Cu2CdGeSe4 (space group Pmn21)
functional: GGA-PBEsol
calculated widest gap near the Fermi level: 0.236 eV
calculated gap between filled and empty levels: 0.082 eV
expt.: band gap = 1.2 eV (orthorhombic)

MoAl4 (space group I4/m), (0 0 1) slab, 10.5 Å thick film
functional: GGA-PBEsol
surface energy: 1.91 J/m²

Na2CdSiSe4 (space group I-42m)
functional: r²SCAN
mean electron mass: 0.23 electron masses

Ba2Sr3Pd (space group Immm)
functional: r²SCAN
lattice constant a: 4.502 Å
lattice constant b: 6.046 Å
lattice constant c: 22.52 Å
density: 3.489 g/cm³
mean distance to the nearest neighbour: 3.489 Å
shortest distance between two atoms: 3.023 Å

CdHgSeTe (space group P3m1), substitutional antimony on the selenium site (SbSe) (site 1 of 3), substituted fraction x = 1/9
functional: HSE
calculated gap between filled and empty levels: 0.000 eV

HfZrAg (space group P4/mmm)
functional: MACE-MPA-0 (machine-learned potential)
energy of formation: -0.11 eV per atom

titanium disulfide (space group I41/amd), substitutional molybdenum on the titanium site (MoTi), substituted fraction x = 1/8
functional: DFT-LDA
remark: doubtful: it includes the strain energy of another functional's geometry
substitution energy: 2.17 eV

HfMoSb4 (space group Cm), neutral antimony monovacancy (VSb) (next to 1 Hf, 2 Mo and 3 Sb), 48-atom cell, μi = μi(pure element)
functional: r2SCAN+D3(BJ)
defect formation energy: 2.21 eV

FeSi2 (space group P4/mmm), Ru substituting for Fe, 1 in 8
functional: PBEsol+DMFT
largest lasting moment of a d shell in the paramagnet: 0.238 μB
largest instantaneous moment of a d shell: 1.581 μB

SnSb11 (space group P3m1), substitutional bismuth on the tin site (BiSn), substituted fraction x = 1/4
functional: r2SCAN+SOC
density of states within about 0.4 eV of the Fermi level: 0.218 states/eV per atom

FeNbGe2 (space group P4/nmm), Mo substituting for Nb, 1 in 8
functional: r²SCAN
density of states within about 0.4 eV of the Fermi level: 0.386 states/eV per atom
spin polarisation near the Fermi level: -38.64 %
net spin moment of the cell: 23.31 μB
largest spin moment on one atom: 2.864 μB

Li2RuSnO6 (space group Pnn2), (1 0 0) slab, 7.4 Å thick film
functional: vdW-DF
remark: doubtful: the smearing may have much effect on the result
net moment: 0.11 μB per atom